Computed values

crystal	symmetry	system	theory	remark	result
Mn substituting for Cu at the (211) twin boundary in θ-CuAl2	-	one solute atom per 0.74 nm²	RPBE	not checked against measurements	solute-induced change in the work of separation per solute atom in the Rice-Wang model, lowest-energy site on either fracture surface (negative = embrittling) -0.09 eV
(001)-oriented polar orthorhombic Hf₀.₅Zr₀.₅O₂ (space group Pca2_1) between short-circuited (110)-oriented molybdenum electrodes	-	8 cation planes thick, ordered alloy, bcc Mo strained to fit the film, abrupt single-domain model, polarization counted from cubic fluorite, with Ta in place of all the outermost cations and 1/2 O added for each outermost cation at its top interface, polarized away from the top interface	r2SCAN+rVV10	not checked against measurements	change in the top electron barrier on going from the stoichiometric to the off-stoichiometric interface 0.40 eV
Rh₂Si	Pnma	r2SCAN-optimized geometry with lattice parameters b < a < c	r2SCAN + Boltzmann transport with a constant mean free path	this method missed its lab check; the bands' parts of the mean Hall coefficient nearly cancel, so unequal scattering could change even its sign	single-band carrier concentration at 295 K from the absolute value of the mean RH 3.61 ×10²² cm⁻³; carrier Hall mobility normalised to a mean free path of 1 nm at 295 K 1.24 cm²/(V s)
HfO₂/SiO₂ on a (001)-oriented silicon substrate	-	Si atom (bonded to 4 Si at 2.36 to 2.38 Å; 5.4 Å from the defect's centre; 1.7 Å into the Si from the Si/SiO2 interface at the channel's upper face) at interstitial H (charge -1; 0.9 Å into the amorphous SiO2 from the Si/SiO2 interface at the channel's upper face) in a stack	HSE06 ΔSCF	atoms' shifts narrowly missed their lab check; one small model of the interface; the frozen core made Si's shifts 12% too large in test molecules	Si 2p binding energy shift with respect to the same atom without the defect -0.34 eV